First-principles data

Task: estimate the HSE06 on r²SCAN geometries result for a Zn atom (bonded to 3 O; 3.21 Å from the defect) at an O vacancy holding one H (charge +1; as H on metal; the missing O was bonded to 1 In and 2 Ga; nearest metals In at 2.0 Å, Ga at 2.7 Å, Ga at 2.9 Å, Zn at 3.2 Å and Zn at 3.3 Å) in amorphous InGaZnO4 of low density (4.75 g/cm³) (remark: such values missed their lab check; a learned potential made the glass; includes a lasting rearrangement of the glass).
Answer: quadrupole coupling C_Q of ⁶⁷Zn 44.3 MHz